| Crystal | System | Theory | Remark | Classical hole capture barrier at charge -3 from the configuration coordinate diagram [eV] |
|---|---|---|---|---|
| baddeleyite-type HfO2 | Ag_Hf, net spin 1 μB at charge -2 and 0 μB at charge -3 | r2SCAN meta-GGA | the host also self-traps holes; from an extrapolated curve; such barriers missed their lab check, and real ones can be far lower | 1.00 |